Computed values

We ran VASP (PBEsol) on WS2, doped with 10^20.6 cm⁻³ Nb, grown at 1100 °C with anion share 0.3 and found that its log10 of the holes per cm³ is 20.60, its log10 of the solubility per cm³ is 20.65 and its supersaturation is -0.0339 eV. When beryllium-doped GaSe with a dopant concentration of 10^17.5 cm⁻³, grown at 700 °C and anion share 1 is calculated with VASP (PBEsol), the log10 of the holes per cm³ is 17.16, the acceptor level is 0.115 eV, the log10 of the compensating charge per cm³ is 15.63 and the supersaturation is -0.0292 eV. When GaAs, doped with 10^19.55 cm⁻³ Be, grown at 900 °C with anion share 0.5 is calculated with VASP (PBEsol with hybrid band edges), the log10 of the holes per cm³ is 19.55, the log10 of the compensating charge per cm³ is 16.55, the log10 of the solubility per cm³ is 20.20 and the supersaturation is -0.289 eV. When SnS, doped with 10^19.6 cm⁻³ Cu, grown at 500 °C with anion share 0.98 is calculated with VASP (PBEsol), the log10 of the holes per cm³ is 19.80, the log10 of the compensating charge per cm³ is 17.03 and the supersaturation is 0.0377 eV.